* InGaZnO4 in the amorphous phase, O atom (bonded to 3 Ga; 3.95 Å from the defect) at an O vacancy holding one H (charge +1; as H on metal; the missing O was bonded to 1 In and 2 Zn; nearest metals Zn at 2.0 Å, In at 2.1 Å, Zn at 2.3 Å, Ga at 2.8 Å and Ga at 3.0 Å): r²SCAN (remark: not checked against measurements; a learned potential made the glass; without the cell's charged background, about 0.2 eV higher per unit of positive charge; with the core hole its sign may differ) initial-state O 1s core-level shift (CLS) from the mean O binding energy in the defect-free film 0.91 eV, O 1s binding energy shift without final-state effects, relative to the same atom in the absence of the defect 0.01 eV